[r2SCAN+U] Ag2FeO4 [Pnma] (remark: the magnetic order is undecided): maximum magnetic moment on an individual atom = 3.51 μ_B, net magnetization = 0.48 T, abs((N_↑ − N_↓)/(N_↑ + N_↓)) at EF = 6 %, energy gain of the FM state over the most stable alternative spin configuration = 1 meV per magnetic atom
[DFT (r2SCAN)] PaKF6 [Cmme, #67]: calculated energy band gap = 4.66 eV
[hybrid DFT (HSE06)] Cu3LiI4 [P-43m, #215]: calculated energy band gap = 3.23 eV
[DFT (PBE)] NbHSe2 [P6_3/mmc, #194]: net magnetic moment μ = 0.00 μB/atom
[optB86b-vdW] CaKAs [P6_3/mmc, #194]: atomic volume = 26.4 Å³/atom
[DFT (PBE)] CaMg2N2 [P-3m1]: formation energy = -0.78 eV per atom
[r2SCAN+rVV10] Pt3Tl2Se4 [Immm, #71]: calculated energy band gap = 0.28 eV
[r2SCAN+rVV10] ordered PdSe0.5S1.5 [P1, #1]: calculated energy band gap = 0.63 eV
[DFT (r2SCAN)] M'-TaYO4 [P2/c, #13]: theoretical density = 7.52 g cm⁻³, formation energy with respect to competing phases = -65 meV atom⁻¹, E_coh = 7.44 eV per atom [observed: TaYO4 (M' monoclinic, P2/c): density 7.55 g/cm³ (lightly doped phosphor)]
[DFT (r2SCAN)] Al5NiTi2Si2 [I4/mmm, #139], spin-unpolarized: G-modulus = 99 GPa, tensile modulus = 236 GPa
[r2SCANh] cubic ZnC2N2 [P-43m, #215]: formation energy = 0.16 eV per atom [observed: ZnC2N2 (phase not stated): formation enthalpy 22.9 kcal/mol (single crystal, 298.15 K)]
[DFT (r2SCAN)] Co8PdS8 [Fm-3m] (remark: the magnetic order is undecided): maximum magnetic moment on an individual atom = 0.57 μ_B, net magnetization = 0.00 T, abs((N_↑ − N_↓)/(N_↑ + N_↓)) at EF = 0.0 %, energy gain of the FM state over the most stable alternative spin configuration = -4 meV per magnetic atom
[DFT (r2SCAN)] HfLu2O4S [Cmc2_1, #36]: theoretical density = 9.41 g cm⁻³, E_coh = 7.22 eV per atom
[hybrid DFT (HSE06)] Li5CN3 [P-6m2, #187]: calculated energy band gap = 2.95 eV
[DFT (r2SCAN)] Ti2AgS4 [C2/m, #12]: calculated energy band gap = 0.00 eV
[DFT (r2SCAN)] FeKO2 [Pna2_1, #33]: net magnetic moment μ = 0.00 μB/atom